Calculations on Mg3Rh2Sb4 in P-3m1 with r²SCAN+rVV10 yield a V/N of 22.3 Å³/atom.
Calculations on CuAl2SiTe6 in P3 with r²SCAN+rVV10 yield a V/N of 29.0 Å³/atom.
Calculations on Rh2FeAl in P4/mmm with r2SCAN yield a V/N of 13.3 Å³/atom.
Calculations on SnSiTe3 in P-31m with r²SCAN+rVV10 yield a V/N of 31.5 Å³/atom.